Calculated properties

one Ru atom on unsupported 1H-MoS2 monolayer with three S columns removed around a single ring, initial adsorption site, periodic layer of 75 atoms per supercell; HSE06+rVV10 on r²SCAN+rVV10 geometries; energy of the highest occupied state referenced to the atom-side vacuum level -6.00 eV; LUMO energy referenced to vacuum at the atom-bearing face -5.00 eV
an antiparallel bilayer of CdI2-type PbCl2 on InSe in AbbA AcB stacking, sites lettered from the bottom, anions in capitals, strained to a common lattice; rev-vdW-DF2 (remark: not checked against measurements); electrostatic potential offset between vacuum plateaus (top minus bottom) 26.2 mV
amorphous 3:1:1 indium-gallium-zinc oxide, O atom (bonded to 4 In at 2.15 to 2.55 Å), undefected host, quenched structure no. 1; r²SCAN with semicore states (remark: such values missed their lab check; a learned potential made the glass); C_Q (e²qQ/h) of ¹⁷O 2.49 MHz
C at a subsurface interstitial site of the Al/Ni-terminated NiAl(110) surface, 1.4 C atoms/nm², lowest-energy site 2.15–4.3 Å below the surface; rev-vdW-DF2 (remark: this method missed its lab check on pure metals; a whole plane shifted sideways, so it may depend on the slab's size); C incorporation energy referenced to gaseous CH4 minus 2 H2 (negative means exothermic) 3.71 eV; E_rel with respect to C_ads 1.67 eV
BHF adsorbed on the Mo (110) facet; rev-vdW-DF2 (remark: this method missed its lab check); formation energy (gas-phase references: BH3, HF, H2) -3.08 eV
gaseous Ir(O2CH), name: (formato)iridium; B2GP-PLYP-D3(BJ)//ωB97X-D3(BJ) (remark: the singlet is spin-contaminated, so the true gap may differ much; a ground state's spin is unsure); triplet-to-singlet electronic energy change 0.14 eV
β-Si3N4(0001) with 6.0 OH and 6.0 NH per nm², reaction O-H* + Ru(dmpd)2 → O-Ru(dmpd)* + Hdmpd (Ru(dmpd)2 = bis(2,4-dimethylpentadienyl)ruthenium), 1.50 nm² cell; rev-vdW-DF2//r²SCAN+rVV10 (remark: not checked against measurements; the slab has a lower form); energy of the adsorbed products relative to the separated reactants -0.21 eV; reaction energy between isolated reactants and isolated products 1.01 eV; E(separated products) − E(separated reactants), with the surface annealed 0.87 eV; E_des of the gaseous product 1.22 eV
P42/nmc tetragonal ZrO2:(Sc,F), Sc on 12.5% of cation sites, F on 6.25% of anion sites, zero external stress, random alloy modelled by one Zr28Sc4O60F4 SQS; r²SCAN+rVV10 (remark: this method missed its lab check); ΔE vs. Pca2_1 34.3 meV per formula unit
gaseous Si(OH)(OEt)2, name: diethoxo(hydroxo)silicon; ωB97M-V//ωB97X-D3(BJ); proportion of Si 3p character in the vertically ionised molecular orbital 30 %; proportion of O 2p character in the vertically ionised molecular orbital 29 %; proportion of Si 3s character in the vertically ionised molecular orbital 28 %; vacated-MO fraction outside the free atoms' occupied AO shells (vertical ionization) 6 %; hole-orbital RMS radius (vertical ionisation) 1.7 angstrom
unsupported 6-cation-layer (101) slab cleaved from ferroelectric o-ZrO2 (Pca21), polar c axis, F⁻ adsorption on the positive face and F-for-O substitution on the negative face, 1 of each per 37 Å² surface cell; r²SCAN+rVV10 (remark: not checked against measurements); mean Bader charge of the cations in cation layer 1 from the face the polarization points toward 2.63 e; mean Bader charge of the cations in cation layer 2 from the face the polarization points toward 2.67 e; mean Bader charge of the cations in cation layer 3 from the face the polarization points toward 2.68 e; mean Bader charge of the cations in cation layer 4 from the face the polarization points toward 2.68 e; mean Bader charge of the cations in cation layer 5 from the face the polarization points toward 2.68 e; mean Bader charge of the cations in cation layer 6 from the face the polarization points toward 2.64 e
trivalent silicon defect bonded to three oxygen atoms near the SiO2/Si(001) interface in model 4, 3.3 Å into the amorphous SiO2 from interface 1, total charge 0, reaction: Si• + H2 → Si-H + H; r²SCAN+rVV10 (remark: one path at one site in one model; the products have a lower arrangement; the same calculation in HSE06 missed its lab check); ETS − EFS 0.21 eV; EFS − EIS 0.30 eV
bilayer of α-In2Se3 (fourfold side up) on α-In2Se3 (fourfold side down) in AbBcA AcBbA stacking, vertical pressure Pz = 0.5 GPa, site labels in bottom-up order, uppercase anions; DFT (LDA) (remark: not checked against measurements; a layer's own planes slip at some shifts, so it may keep its form only by symmetry); energy (enthalpy) relative to AbBcA BaCcB stacking 140.28 meV per unit cell; spacing of the atomic planes bounding the van der Waals gap 3.606 angstrom
gas-phase reaction Zr(NHtBu)(OMe)3 → Zr(NH2)(OMe)3 + Me2C=CH2; ωB97M(2)//PBE0-D3(BJ) (remark: not checked against measurements); reaction enthalpy at 298 K 73.9 kJ mol⁻¹
clean Cu(111) vs. amorphous Ta2O5 with 4.7 OH/nm², initial uptake of HfI4 with no inhibitor, precursor pressure of 10 Pa; transition-state theory on rev-vdW-DF2//r²SCAN+rVV10 (no better than guessing on published processes) (remark: this method missed its lab check on sticking probabilities; first steps on ideal surfaces, not a film's selectivity; one patch of a glass that a learned potential made; the slab has a lower form; this approach missed its lab check on selectivity; uptake on Cu(111) may be too high; uptake on Ta2O5 may be too high); orders of magnitude by which uptake on Cu(111) is faster than on Ta2O5 at 150 °C 0.0; orders of magnitude by which uptake on Cu(111) is faster than on Ta2O5 at 250 °C 0.0; orders of magnitude by which uptake on Cu(111) is faster than on Ta2O5 at 350 °C -0.9
calcium and zirconium co-doped AlN, hexagonal BN-like polymorph with planarity enforced, 8.33% and 8.33% of cation sites respectively, zero external stress, random alloy modelled by one Al40Ca4Zr4N48 SQS; HSE06 on r²SCAN+rVV10 geometries (remark: not checked against measurements); valence-band-edge shift from the wurtzite phase, referenced to the anions 0.66 eV; LUMO level relative to the wurtzite phase's LUMO, aligned at the anions 0.08 eV
clean (0001)-oriented α-Al2O3 surface, surface Al atom (bonded to 3 O, and to O of the adsorbate; 0.3 Å above the adsorbate-free surface's top heavy atom) beside intact adsorbed acetic acid, coverage = 0.73/nm2; r²SCAN on r²SCAN+rVV10 geometries (remark: at best metastable, as a reacted form is lower); ground-state Bader charge of Al 2.48 e; Bader charge of Al with the core hole (hole charge included) 2.99 e
clean Ru(0001), reaction Ru(EtCp)2 → C14H17Ru* + H* (by C-H scission; Ru(EtCp)2 = bis(ethylcyclopentadienyl)ruthenium) at a full inhibitor layer of benzenethiol (bound by PhSH → C6H5* + S* + ½ H2; 1.9 per nm²), 1.57 nm² supercell; r²SCAN+rVV10 (remark: not checked against measurements; the inhibitors move aside, over an unknown barrier); energy of the adsorbed products relative to the separated reactants 0.83 eV
t-phase HfO2 (P42/nmc) with 6.25% Al (cation-site basis) and 1.56% compensating O vacancies (O-site basis), polar-phase (001) in-plane lattice, ε∥ = +2%, this phase in its lowest-energy epitaxial orientation, single quasirandom Hf30Al2O63 supercell; r²SCAN+rVV10 (remark: the tetragonal cell is distorted, and is tetragonal only on average); average dynamical charge of Al, Born (transverse) 3.09 e; average dynamical charge of Hf, Born (transverse) 5.14 e; average dynamical charge of O, Born (transverse) -2.54 e
fragmentation of the cyclic adsorbate C(CH3)(SiI3)CHCHCHCH into methyl-Cp and SiI3 adspecies on the silicon-terminated (011) facet of PtSi in the b < a < c setting; harmonic transition-state theory on RPBE//rev-vdW-DF2 (remark: a pose with a barely broken bond is lower); log10 of the reverse rate constant in s⁻¹ at 300 °C, per site at unit coverages -2.2
the aqueous equilibrium [Zn(H2O)6]²⁺ + H2P2O7²⁻ ⇌ [Zn(H2P2O7)(H2O)4] + 2 H2O, ligand, in any protonation state: pyrophosphate; ωB97M-V/C-PCM//B3LYP-D4 with no outer waters (remark: the same calculation in ωB97M-V/SMD missed its lab check); log10 of the association constant at 25 °C 17.9
C2H5 adsorbed on Ni/Si-terminated NiSi(010) (axes b < a < c); rev-vdW-DF2; Bader net charge Q_ads -0.64 e; work-function difference between the surface with and without the adsorbate, one adsorbate per 1.16 nm² -0.23 eV; ω_max of the adsorbate (harmonic) 2997 1/cm
amorphous 10:1:1 indium-gallium-zinc oxide, In atom (bonded to 6 O; 3.20 Å from the defect) at interstitial H (charge +1; as a hydroxyl; nearest metals In at 2.5 Å, In at 2.6 Å, In at 2.6 Å, In at 2.9 Å and In at 3.1 Å); DFT (r2SCAN) (remark: such values missed their lab check, which had only other elements; a learned potential made the glass); C_Q (e²qQ/h) of ¹¹⁵In -137 MHz; quadrupole asymmetry parameter η 0.32
ZrCl4 on defective single-layer MoS2 (unsupported), with 1 in 16 S sites of the top S layer vacant, molecular adsorbate, areal density 0.72 nm⁻²; HSE06-D3//r²SCAN+rVV10 (remark: not checked against measurements); binding energy to the surface (negative if bound) -0.89 eV
substitutional Rh on the Pt site in freestanding 1T-PtS2 monolayer; rev-vdW-DF2 (remark: a lower bound, as the guest's own compounds aren't counted; not checked against measurements); formation energy of the neutral defect, Pt-rich, relative to face-centred cubic Rh 0.63 eV; formation energy of the neutral defect, S-rich, relative to face-centred cubic Rh -0.36 eV